Q: What does r2SCAN give for hexagonal B2BaCaPd8 (space group P6/mmm, no. 191)?
A: The wavelength of the reflectance dip is 650 nm and the minimum reflectance of the dip is 49 %.

Q: What does r2SCAN give for monoclinic Al3Au2Ca (space group C2/m, no. 12)?
A: The wavelength of the reflectance dip is 440 nm and the minimum reflectance of the dip is 52 %.

Task: estimate the r2SCAN result for monoclinic Ba2Mo2N5 (space group C2/m, no. 12).
Answer: wavelength of the reflectance dip 430 nm and minimum reflectance of the dip 26 %

Q: What does r2SCAN give for rhombohedral C2HfSc2 (space group R-3m, no. 166)?
A: The wavelength of the reflectance dip is 560 nm and the minimum reflectance of the dip is 35 %.

Q: What does r2SCAN give for hexagonal C2SnTi4Zn (space group P-6m2, no. 187)?
A: The wavelength of the reflectance dip is 440 nm and the minimum reflectance of the dip is 41 %.

Task: estimate the r2SCAN result for tetragonal Bi3CuTi2 (space group P-4m2, no. 115).
Answer: wavelength of the reflectance dip 420 nm and minimum reflectance of the dip 55 %

Task: estimate the r2SCAN result for Sc6PdAg5 (space group Cmmm).
Answer: wavelength of the reflectance dip 520 nm and minimum reflectance of the dip 29 %

Q: What does r2SCAN give for Ta2Nb (space group P-3m1)?
A: The wavelength of the reflectance dip is 500 nm and the minimum reflectance of the dip is 43 %.

Q: What does r2SCAN give for rhombohedral AlBa2GaPd6 (space group R-3m, no. 166)?
A: The wavelength of the reflectance dip is 610 nm and the minimum reflectance of the dip is 50 %.

Task: estimate the r2SCAN result for LaRuP (space group P213).
Answer: wavelength of the reflectance dip 490 nm and minimum reflectance of the dip 48 %

Q: What does r2SCAN give for orthorhombic MgS3Sc2 (space group Pnma, no. 62)?
A: The wavelength of the reflectance dip is 470 nm and the minimum reflectance of the dip is 4 %.

Q: What does r2SCAN give for ScNi2Al (space group P63/mmc)?
A: The wavelength of the reflectance dip is 410 nm and the minimum reflectance of the dip is 38 %.

Q: What does r2SCAN give for tetragonal Ni4P3Y (space group P4/mmm, no. 123)?
A: The wavelength of the reflectance dip is 440 nm and the minimum reflectance of the dip is 39 %.

Task: estimate the r2SCAN result for ScNiRuGa (space group F-43m).
Answer: wavelength of the reflectance dip 540 nm and minimum reflectance of the dip 42 %

Q: What does r2SCAN+rVV10 give for Y4PTe3 (space group Cmmm)?
A: The wavelength of the reflectance dip is 600 nm and the minimum reflectance of the dip is 23 %.

Task: estimate the r2SCAN result for U2N3 (space group P-3m1).
Answer: wavelength of the reflectance dip 660 nm and minimum reflectance of the dip 26 %